Computed values

According to r2SCAN+rVV10, BiScO$_4$ in I4$_1$md, no. 109 has a modulus of rigidity (G) of 75 GPa and an E-modulus of 196 GPa.

According to r2SCAN+rVV10, Th$_5$RuSb$_3$ in P6$_3$/mcm, no. 193 has a modulus of rigidity (G) of 34 GPa and an E-modulus of 91 GPa.

At the r2SCAN level, Pd$_5$Au$_3$ in Cmmm, no. 65 shows a modulus of rigidity (G) of 42 GPa and an E-modulus of 117 GPa.

According to r2SCAN, La4Co3O9 in Pnma has a modulus of rigidity (G) of 49 GPa and an E-modulus of 132 GPa.

At the r2SCAN level, Hf$_2$MoIn in P4/mmm, no. 123 shows a modulus of rigidity (G) of 61 GPa and an E-modulus of 159 GPa.

At the r2SCAN+rVV10 level, PbFCl-type CaBrF shows a modulus of rigidity (G) of 23 GPa and an E-modulus of 55 GPa.

At the r2SCAN+rVV10 level, Mg4Se3S in Pmm2 shows a modulus of rigidity (G) of 18 GPa and an E-modulus of 49 GPa.

At the r2SCAN+rVV10 level, spinel ZnAl$_2$Se$_4$ shows a modulus of rigidity (G) of 39 GPa and an E-modulus of 101 GPa.

According to r2SCAN+rVV10, LaI$_3$ in Cmcm, no. 63 has a modulus of rigidity (G) of 12 GPa and an E-modulus of 30 GPa.

According to r2SCAN, Ti$_2$CuSb$_3$ in P-4m2, no. 115 has a modulus of rigidity (G) of 54 GPa and an E-modulus of 137 GPa.

At the r2SCAN level, NdNiSb in F-43m, no. 216 shows a modulus of rigidity (G) of 49 GPa and an E-modulus of 125 GPa.

According to r2SCAN+rVV10, LaNi in Cmcm, no. 63 has a modulus of rigidity (G) of 14 GPa and an E-modulus of 39 GPa.

According to r2SCAN, Co$_5$Al$_4$Ge in P4/mmm, no. 123 has a modulus of rigidity (G) of 111 GPa and an E-modulus of 276 GPa.

According to r2SCAN+rVV10, In27BiP26 in F-43m has a modulus of rigidity (G) of 33 GPa and an E-modulus of 85 GPa.

At the r2SCAN level, ordered Mg$_{0.8}$Cd$_{0.2}$Se in Cmc2$_1$, no. 36 shows a modulus of rigidity (G) of 17 GPa and an E-modulus of 45 GPa.

At the r2SCAN+rVV10 level, Nd$_7$DySe$_8$ in Fm-3m, no. 225 shows a modulus of rigidity (G) of 35 GPa and an E-modulus of 92 GPa.